Calculated properties

We ran PBEsol on hexagonal Zr4ZnC2Sb (space group P-6m2) and found that its formation energy from the elements is -0.72 eV atom⁻¹.
When tetragonal Fr2MoOCl5 (space group I4mm) is calculated with HSE06, the formation energy from the elements is -1.70 eV atom⁻¹.